HSE06 predicts that a Va_Se center in MgZnSe2 (space group I-42d) has a (2+/0) transition level above the valence band of 1.68 eV, a (2+/0) transition level below the conduction band of 1.38 eV, a (0/−) acceptor level above the valence band of 3.01 eV and a (0/−) acceptor level below the conduction band of 0.05 eV.
r2SCAN gives the (011) surface of Ta2NbW3Mo6 (space group Immm) (ending in half a plane of Nb over Mo) an outward displacement of the outermost Nb atoms relative to the slab centre of -0.20 Å.
RPA+ on r2SCAN's orbitals predicts that In interstitial migration in diamond-cubic C (+1 charge state) (remark: In r2SCAN a form with the displaced host atom further from the guest, or the host further rearranged, lies up to 0.6 eV below the lowest compact form; At the highest saddle the closed shell isn't the lowest electronic state; If the spin changes on the way, to 2 unpaired electrons, the barrier in r2SCAN could be as low as 4.68 eV; If the spin changes on the way, to 2 unpaired electrons, the barrier in HSE06 could be as low as 4.81 eV; r2SCAN's gap at that k-point is only 0.21 eV in one structure, and the RPA is unsure at small gaps; r2SCAN's own value at that k-point differs by 0.54 eV from that with the cell's usual sampling, so the defect's levels disperse or its state differs) has a 3D migration barrier of 4.84 eV.
r2SCAN+rVV10 predicts that AgSbBr4 (space group C2/c) has an enthalpy of formation of -0.57 eV atom⁻¹.
HSE06 predicts that the (010) face of Hf3TiO8 (space group P-1) (terminated by 2 O, with O beneath, from the bulk band edges) has an electron affinity χ of 3.86 eV.
r2SCAN gives a dilute La dopant in tetragonal SrRuO3 (space group I4/mcm) (remark: it replaces Sr) a ΔH_sol at saturation of 0.13 eV and a volume change of 1.8 Å³ per solute atom.
HSE06 predicts that Ti on Ga's site in wurtzite GaN (space group P63mc) (remark: further charges may be stable) has a zero-phonon energy for hole capture at a centre of charge 0 of 2.99 eV, a relaxation energy E_rel (hole capture, initial charge 0) of 0.69 eV, an average phonon energy for hole capture in charge state 0 of 82 meV, a lower limit of the Huang-Rhys parameter for hole capture at q = 0 of 8.4, a classical hole capture barrier (q = 0) of 1.93 eV and a luminescence band maximum for radiative capture of a hole by the defect with charge 0 of 2.30 eV.
r2SCAN predicts that the (10-10) face of Sr3Mg2Cu2P4 (space group P-3m1) (terminated by half a layer of Sr, with MgCuP2 beneath, from the bulk band edges) (remark: The ionisation energy lies outside the usual range, so it may be wrong) has an electron affinity χ of 1.25 eV.
r2SCAN+rVV10 with HSE06 band edges predicts that a Va_Cl center in PrErH2Cl4 (space group P-6m2) (site 2h at 1/3 2/3 0.37) (remark: further charges may be stable) has a spectral width of the emission at T = 300 K (h⁺ capture, initial q = 0) of 0.55 eV.
r2SCAN+rVV10 with HSE06 band edges gives a B_Ge center in Y4GeTe4 (space group C2/m) (in the growth that favours it most) (remark: further charges may be stable) an energy of defect formation with the Fermi level at the gap centre of 2.44 eV.
r2SCAN gives the (100) face of BaCuO2(O2) (space group P-1) (O-terminated, with O and O beneath, from the bulk band edges) an electron affinity χ of 4.21 eV.
r2SCAN+rVV10 gives a Va_Sb^{0} center in GaAlSb2 (space group I-42d) (Sb-rich) an unrelaxed E_form of 4.19 eV.